{"formula": "short-circuited metal-ferroelectric-metal capacitor of P4mm PbTiO3(001) with RuO2-terminated SrRuO3(001) as the metal", "case": "PbO-terminated film of 17 cation planes under -3% biaxial strain, cubic perovskite SrRuO3 electrodes coherently strained to the film, sharp interfaces, monodomain", "xc": "r2SCAN+rVV10", "remark": "not checked against measurements", "strain normal to the interface at the film's mid-thickness, taking bulk with the same in-plane lattice as zero [%]": -1.9, "average out-of-plane polar off-centering of cations relative to anions in the bulk [angstrom]": 0.60}
{"formula": "short-circuited metal-ferroelectric-metal capacitor of P4mm BaTiO3(001) with SrO-terminated SrRuO3(001) as the metal", "case": "TiO2-terminated film of 17 cation planes under -2.2% biaxial strain, cubic perovskite SrRuO3 electrodes coherently strained to the film, sharp interfaces, monodomain", "xc": "r2SCAN+rVV10", "remark": "not checked against measurements", "strain normal to the interface at the film's mid-thickness, taking bulk with the same in-plane lattice as zero [%]": -1.2, "average out-of-plane polar off-centering of cations relative to anions in the bulk [angstrom]": 0.20}